{"compound": "amorphous In-Ga-Zn oxide (In:Ga:Zn = 5:1:3)", "system": "O atom (bonded to 3 In and 1 Zn; 1.85 Å from the defect) at an O vacancy (charge +2; the missing O was bonded to 2 In and 2 Zn; nearest metals In at 2.1 Å, Zn at 2.4 Å, In at 2.5 Å, Zn at 2.7 Å and Zn at 2.9 Å)", "method": "HSE06 on r²SCAN geometries", "remark": "such values missed their lab check; a learned potential made the glass; includes a lasting rearrangement of the glass", "¹⁷O quadrupolar coupling constant C_Q [MHz]": 2.65}